DFT (PBE) run on Si4Ti2VZr (Pmm2) finished: density of states within about 0.2 eV of the Fermi level = 0.578 states/eV per atom
DFT (PBEsol) run on CoNiSi2 (Pmm2), -1.5% uniaxial strain along [001] finished: density of states within about 0.2 eV of the Fermi level = 0.404 states/eV per atom, mean Fermi velocity = 3.702 10⁵ m/s, spin polarisation near the Fermi level = -22.45 %, largest spin moment on one atom = 0.274 μB, energy relative to the unstrained cell = 2.860 meV/atom, uniaxial stress, positive in tension = -5.494 GPa
DFT-LDA run on FeInO3 (P63/mmc), +1.8% shear strain between [0001] and [11-20] finished: density of states within about 0.2 eV of the Fermi level = 0.655 states/eV per atom, spin polarisation near the Fermi level = -83.84 %, largest spin moment on one atom = 2.198 μB, energy relative to the unstrained cell = 1.020 meV/atom, shear stress = 1.675 GPa
PBE+D3(BJ) run on CaHgH3F (Amm2) finished: density of states within about 0.2 eV of the Fermi level = 0.147 states/eV per atom
DFT-LDA run on B2FePd (Pmc21) (remark: doubtful) finished: density of states within about 0.2 eV of the Fermi level = 0.309 states/eV per atom
DFT (PBE) run on LaCoO3 (Imma) finished: density of states within about 0.2 eV of the Fermi level = 0.801 states/eV per atom, spin polarisation near the Fermi level = -72.21 %, largest spin moment on one atom = 1.378 μB
DFT (PBEsol) run on C3MoTaW (R3) finished: density of states within about 0.2 eV of the Fermi level = 0.439 states/eV per atom, Drude plasma energy (mean over directions) = 4.618 eV, Drude plasma energy (in the basal plane) = 4.726 eV, Drude plasma energy (along c) = 4.394 eV, resistivity times mean free path, ρλ (mean over directions) = 10.86 10⁻¹⁶ Ω m², resistivity times mean free path, ρλ (in the basal plane) = 10.61 10⁻¹⁶ Ω m²
DFT (PBEsol) run on CSi (P-6m2) finished: density of states within about 0.2 eV of the Fermi level = 0.285 states/eV per atom, mean Fermi velocity = 10.84 10⁵ m/s, energy relative to the P3m1 structure = 1007 meV/atom
DFT (PBEsol) run on CaNi2Ge2 (I4/mmm), on the lattice of CaNi2Si2 finished: density of states within about 0.2 eV of the Fermi level = 0.593 states/eV per atom, Drude plasma energy (mean over directions) = 5.461 eV, Drude plasma energy (in the basal plane) = 5.389 eV, Drude plasma energy (along c) = 5.602 eV, resistivity times mean free path, ρλ (mean over directions) = 9.162 10⁻¹⁶ Ω m², resistivity times mean free path, ρλ (in the basal plane) = 8.660 10⁻¹⁶ Ω m²
DFT (PBE) run on Pt2Si4TiZr (Pm), +0.75% biaxial strain in the (010) plane finished: density of states within about 0.2 eV of the Fermi level = 0.357 states/eV per atom, energy relative to the unstrained cell = 0.847 meV/atom, mean in-plane stress, positive in tension = 1.303 GPa
DFT-LDA run on Fe2Ni4GeSi (P4/mmm), +2% biaxial strain in the (001) plane finished: density of states within about 0.2 eV of the Fermi level = 1.275 states/eV per atom, spin polarisation near the Fermi level = -58.37 %, largest spin moment on one atom = 2.187 μB, energy relative to the unstrained cell = 4.888 meV/atom, mean in-plane stress, positive in tension = 2.755 GPa
DFT (PBE) run on FePtSe2 (P-3m1) finished: density of states within about 0.2 eV of the Fermi level = 1.026 states/eV per atom, mean Fermi velocity = 3.006 10⁵ m/s, spin polarisation near the Fermi level = -53.46 %, largest spin moment on one atom = 2.814 μB
revPBE run on SSe3TaW (P3m1), +1.5% biaxial strain in the (0001) plane finished: density of states within about 0.2 eV of the Fermi level = 0.443 states/eV per atom
PBE+D3(BJ) run on Ga2Hg2SSe3, two-dimensional structure finished: density of states within about 0.2 eV of the Fermi level = 0.539 states/eV per atom
vdW-DF run on PbZn4Se5 (I4/mmm), at 4 GPa finished: density of states within about 0.2 eV of the Fermi level = 0.146 states/eV per atom
r2SCAN+rVV10 run on 1T-PtSe2, +3% biaxial strain in the (0001) plane finished: density of states within about 0.2 eV of the Fermi level = 0.212 states/eV per atom